Calculated properties

gaseous MoCl4(OtBu) (name: (tert-butoxo)tetrachloromolybdenum) was studied in binary-encounter-Bethe (BEB) theory on G0W0 levels//ωB97X-D3(BJ) (remark: not checked against measurements), where its total electron ionization cross section at 10 eV equals 0.0647 Å², its total electron ionization cross section at 12 eV equals 0.969 Å², its total electron ionization cross section at 15 eV equals 4.52 Å², its total electron ionization cross section at 20 eV equals 11.9 Å², its total electron ionization cross section at 30 eV equals 22.1 Å² and its total electron ionization cross section at 50 eV equals 30.1 Å².

the reaction SiHCl3* → SiCl3* + H* on Si-terminated NbSi2(10-12) precovered with 13.7 Si per nm² (1.53 nm² cell) was studied in r²SCAN+rVV10//rev-vdW-DF2 (remark: the same calculation in rev-vdW-DF2 missed its lab check on clean surfaces' barriers; the layer has a lower arrangement that the search missed; the surface itself rearranges; the clean surface's value is doubtful), where its difference in gas-referenced transition-state energy between the covered and clean surfaces (covered − clean) equals 0.48 eV.

The reaction N2H4(g) + Cl* → N2H3* + HCl(g) (exchange with a surface group; the molecule's H atom bonds to the surface group's Cl atom, and the rest of the molecule stays on the surface) at a surface Ga atom on otherwise unpassivated GaN(10-10) surface (adjacent N-H group, surface supercell of 1.32 nm²) was studied in ωB97M-V//r²SCAN+rVV10 (remark: not checked against measurements; a lower path may exist; the products lie above the transition state; the saddle covers only part of the step; the saddle may be that of another motion), where its surface reaction barrier from the adsorbed reactant, E_act equals 1.72 eV, its transition-state energy relative to the separated reactants equals -0.59 eV and its overall energy barrier including desorption (largest rise from any state to a later one) equals 2.77 eV.

Sn on Ga's site in luzonite Ga3AlAs4 (P-43m) (an ordered alloy, in the growth that favours it most, with chemical potentials relative to the elements of 0 eV for Sn and -0.75 eV for Ga) was studied in r²SCAN with HSE06 band edges + a hydrogenic model with r²SCAN's band mass (remark: not checked against measurements), where its formation energy (charge 0, Fermi level at VBM) equals 1.13 eV.

Within GGA-PBEsol, In migration by the vacancy mechanism in Nb (Im-3m) (path: the lowest for long-range travel, on Nb's site, paired with a vacancy of Nb) (remark: a rival form or path lies close; this method missed its lab check) is found to have a lowest principal value of the elastic dipole difference, saddle point minus orientation-averaged ground state (positive = expansive) of -4.0 eV, a middle eigenvalue of ΔP = P_saddle − ⟨P_ground state⟩, with ⟨ ⟩ the average over orientations (positive for lattice expansion) of 2.0 eV and a maximum eigenvalue of the elastic dipole difference P_saddle − ⟨Pgs⟩, with ⟨ ⟩ the average over orientations (positive = expansive) of 2.3 eV.

Vanadium at the Al position in rhombohedral lanthanum aluminate (#167) (lowest-energy configuration for each charge state) was studied in HSE (remark: rough, as the host's stress is far from linear; the supercell may bias an open shell's anisotropy; it may have changed its form; not checked against measurements), where its ΔE_form (-2% biaxial strain, (001) plane, q = +1, EF at VBM) equals 156 meV.

the elementary step NiCl2* → NiCl* + Cl* on the Si-terminated (111) surface of NiSi2 at a preadsorbed Si coverage of 15.6 nm⁻² (lateral cell area: 1.15 nm²) was studied in optB88-vdW//rev-vdW-DF2 (remark: the same calculation in rev-vdW-DF2 missed its lab check on clean surfaces' barriers; an adsorbed state may be short-lived), where its activation energy of the reverse reaction from the separately adsorbed products equals 0.42 eV.

Within HSE06 on r²SCAN geometries, interstitial Ir in a-SiCN:H with 21 at.% H (lowest-energy site per supercell, averaged over supercells) (remark: not checked against measurements; the glass is a bond-switching model; the guest binds to a flaw of the glass in some cells; an electronic state is unsure) is found to have a (+3/+2) level relative to the valence band maximum of 0.26 eV and a (+2/+1) level relative to the valence band maximum of 0.36 eV.